Simulation summary

cubic dicalcium germanide by DFT-PBEsol => shear modulus (VRH average) 24.87 GPa, VRH Young's modulus 61.06 GPa, c11 83.19 GPa, c12 14.47 GPa, c44 19.99 GPa
Zn4Co6O13 (#42) by PBE+U => maximum atom-resolved spin moment 2.940 μB
HfSnCl8 (#3), -3% [100] uniaxial strain by DFT-PBE (remark: doubtful) => hole effective mass (harmonic mean over directions) 2.637 m0
AlB7As8 (#42) by PBE+D3(BJ) => volume 18 Å3/atom